{"formula": "Cu7Al3(110) surface", "sg": "C2/m", "case": "3.6 Å thick layer", "xc": "HSE06", "electronic DOS in a window of about ±0.2 eV centered on the Fermi energy [states/eV per atom]": 0.357}
{"formula": "RuRh3", "sg": "P63/mmc", "case": "(0001) surface, 6.5 Å film", "xc": "rev-vdW-DF2", "remark": "doubtful", "electronic DOS in a window of about ±0.2 eV centered on the Fermi energy [states/eV per atom]": 1.966}
{"formula": "CoPdP(100) surface", "sg": "P4/nmm", "case": "8.9 Å thick layer", "xc": "LDA", "electronic DOS in a window of about ±0.2 eV centered on the Fermi energy [states/eV per atom]": 0.548}
{"formula": "Co2Cu5", "sg": "C2/m", "xc": "vdW-DF-cx", "electronic DOS in a window of about ±0.2 eV centered on the Fermi energy [states/eV per atom]": 0.676, "spin polarization near the Fermi level [%]": -50.14, "largest atomic spin magnetic moment [Bohr magnetons]": 1.484}
{"formula": "InSb", "case": "(110) film, about 8 Å thick, with As for the outermost Sb", "xc": "r2SCAN", "electronic DOS in a window of about ±0.2 eV centered on the Fermi energy [states/eV per atom]": 1.016}
{"formula": "ordered Ta0.8Nb0.2(001) surface", "sg": "I4/m", "case": "11.5 Å thick layer", "xc": "PBEsol", "electronic DOS in a window of about ±0.2 eV centered on the Fermi energy [states/eV per atom]": 1.088}
{"formula": "Mg3ZnAl3Ge2", "sg": "P-62m", "xc": "PBEsol", "electronic DOS in a window of about ±0.2 eV centered on the Fermi energy [states/eV per atom]": 0.250}
{"formula": "BaNbRhAs2", "sg": "I-4m2", "case": "(100) surface, 6.1 Å film", "xc": "r2SCAN", "electronic DOS in a window of about ±0.2 eV centered on the Fermi energy [states/eV per atom]": 0.635}
{"formula": "CaRuCoAs2(100) surface", "sg": "I-4m2", "case": "5.9 Å thick layer", "xc": "HSE06", "electronic DOS in a window of about ±0.2 eV centered on the Fermi energy [states/eV per atom]": 0.408}
{"formula": "ZrGa2Al3", "case": "(001) slab, thickness ≈ 12 Å, indices referred to the ordered cell, Ge substituted for the outermost Al", "xc": "HSE06", "electronic DOS in a window of about ±0.2 eV centered on the Fermi energy [states/eV per atom]": 0.342}
{"formula": "PdAg5", "sg": "Cmmm", "xc": "PBEsol", "electronic DOS in a window of about ±0.2 eV centered on the Fermi energy [states/eV per atom]": 0.271}
{"formula": "FeIr2Ni8(110) surface", "sg": "C2/m", "case": "3.4 Å thick layer", "xc": "vdW-DF", "electronic DOS in a window of about ±0.2 eV centered on the Fermi energy [states/eV per atom]": 1.725, "spin polarization near the Fermi level [%]": -35.95, "largest atomic spin magnetic moment [Bohr magnetons]": 2.884}
{"formula": "MnFe3(0001) surface", "sg": "P6_3/mmc", "case": "7.8 Å thick layer", "xc": "PBEsol", "remark": "doubtful", "electronic DOS in a window of about ±0.2 eV centered on the Fermi energy [states/eV per atom]": 1.107, "spin polarization near the Fermi level [%]": -16.88, "largest atomic spin magnetic moment [Bohr magnetons]": 2.070}
{"formula": "GdCuGe(11-20) surface", "sg": "P6_3/mmc", "case": "8.4 Å thick layer", "xc": "HSE06", "electronic DOS in a window of about ±0.2 eV centered on the Fermi energy [states/eV per atom]": 0.184, "spin polarization near the Fermi level [%]": 39.48, "largest atomic spin magnetic moment [Bohr magnetons]": 7.114}
{"formula": "Nb2Mo", "sg": "I4/mmm", "xc": "LDA", "electronic DOS in a window of about ±0.2 eV centered on the Fermi energy [states/eV per atom]": 0.906, "average electron speed at the Fermi level [10⁵ m/s]": 5.295}
{"formula": "B2 LiTl(110) surface", "case": "12.1 Å thick layer", "xc": "PBEsol", "remark": "doubtful", "electronic DOS in a window of about ±0.2 eV centered on the Fermi energy [states/eV per atom]": 0.372}